Simulation summary

Within RPBE, PdCoFe₂ (space group Pmmm) is found to have a magnetic moment of 1.90 μB/atom.
Within PET-OMAD-S (machine-learned potential), Nb₂Zr₂SrBa₃O₁₂ (space group I4mm) (ε_[001] = -0.5%, uniaxial) is found to have a volume of 13.9 Å³/atom.
Within GGA-PBE, CuAu-ordered GaInP₂ (+1% biaxial strain parallel to (001)) is found to have a lowest optical phonon at the zone centre (negative if imaginary) of 81.41 cm⁻¹.
GaIn₂P₂As (space group P3̄m1) was studied in PW91, where its density of states within about 0.2 eV of the Fermi level equals 0.453 states/eV per atom.
rock-salt CdS (space group Fm-3m) was studied in DFT-LDA, where its longitudinal speed of sound in a polycrystal equals 4.832 km/s, its transverse speed of sound in a polycrystal equals 2.537 km/s and its elastic Debye temperature equals 316.7 K. Experiment gives CdS (P63mc) a longitudinal speed of sound of 4.25 km/s (single crystal, low temperature, resonant Brillouin scattering) and a Debye temperature of 216 K (calorimetric, low-temperature limit, T = 0; Mn impurity present). Experiment gives CdS (hexagonal, class 6mm, P63mc) a transverse speed of sound of 1800 m/s (piezoelectrically stiffened shear mode v4D).
Within rev-vdW-DF2, GeSiPAs (space group R3m) is found to have a volume of 21.1 Å³/atom.
W3TaGe2Si6 (space group C2/m) was studied in r2SCAN meta-GGA, where its density of states within about 0.4 eV of the Fermi level equals 0.210 states/eV per atom.
Al₃Sc₅N₈ (space group Pm) (-0.8% biaxial strain parallel to (001)) was studied in vdW-DF-C09, where its calculated band gap equals 0.41 eV.
CdZnTe2 (space group P3m1) was studied in GGA-PBEsol, where its electron effective mass equals 0.07 m_e.
A sheet of MnPS3 was studied in rSCAN (remark: not the ground state), where its electron affinity equals 5.10 eV.
InB3N2P2 (space group Cm) was studied in r2SCAN+rVV10, where its calculated band gap equals 0.00 eV.
Within GGA-PBEsol, EuZn2Ge2 (space group P4/nmm) (+4.5% biaxial strain in the (110) plane, other dimensions held) is found to have a largest spin moment on one atom of 6.569 μB, an energy relative to the unstrained cell of 35.40 meV/atom and a mean in-plane stress, positive in tension of 6.095 GPa.
Within DFT-LDA, Mn2CuAl (space group Pmmm) (+1.5% shear strain between [010] and [100]) is found to have a density of states within about 0.2 eV of the Fermi level of 0.941 states/eV per atom, a mean Fermi velocity of 2.597 10⁵ m/s, a spin polarisation near the Fermi level of 15.17 %, a largest spin moment on one atom of 2.207 μB, an energy relative to the unstrained cell of 1.197 meV/atom and a shear stress of 2.182 GPa.
Ir7Ge2Si2 (space group P3m1) was studied in AM05, where its calculated band gap equals 0.00 eV.
Within GGA-PBE, MoSTe (space group P3̄m1) (-3% biaxial strain parallel to (0001)) (remark: doubtful: the gap is so narrow that the bands may be crossed or inverted) is found to have a calculated smallest direct gap of 1.203 eV.
NbTiO₄ (space group Cmmm) was studied in GGA-PBEsol, where its density of states at the Fermi level equals 0.635 states/eV per atom.